First-principles data

| crystal | symmetry | theory | result |
|---|---|---|---|
| CsAu(IO3)4 | C2 | r2SCAN | EFG V_zz (Cs) -3.98 ×10²¹ V/m²; Cs quadrupolar asymmetry parameter η_Q 0.66; magnitude of C_Q(Cs) 0.330 MHz; max. NQR freq. (Cs) 0.067 MHz |
| V10Ge6N | #162 | r2SCAN | Bader partial charge averaged over V sites 0.92 e; Bader partial charge averaged over Ge sites -1.25 e; Bader partial charge averaged over N sites -1.71 e |
| Ga3ZnBa | #107 | r2SCAN | dip position in the reflection spectrum 470 nm; R at the reflectance dip 54 % |
| AuKC2 | #123 | r2SCAN | C11 29.5 GPa; C12 15.6 GPa; C13 1.1 GPa; C33 433 GPa; C44 1.4 GPa; C66 16.9 GPa |